{"compound": "H interstitial near the amorphous Al2O3/monolayer MoS2 interface", "system": "on the a-Al2O3 side, 0.4 Å from interface 1, bonds: 1 O at charge +1, 1 S at charge -1", "method": "HSE06+D3(BJ)", "remark": "one site in one model; one charge is only metastable; this method missed its lab check", "Fermi level at the +1/-1 charge-state crossover, relative to the monolayer MoS2 VBM [eV]": 2.72, "(+1/-1) transition level below the conduction band minimum of monolayer MoS2 [eV]": -0.60, "E(+1/-1) − E_V, with E_V of amorphous Al2O3 [eV]": 3.28, "trap level (+1/-1) below E_C of a-Al2O3 [eV]": 2.16}
{"compound": "S_O near the a-HfO2/monolayer MoS2 interface", "system": "1.2 Å from interface 1 in a-HfO2, coordinated by 3 Hf", "method": "HISS", "remark": "one site in one model; a metastable level in HSE06; includes a wider rearrangement of the stack; not converged with the cell's size; the same calculation in HSE06 missed its lab check", "Fermi level at the +3/+2 charge-state crossover, relative to the monolayer MoS2 VBM [eV]": 0.55}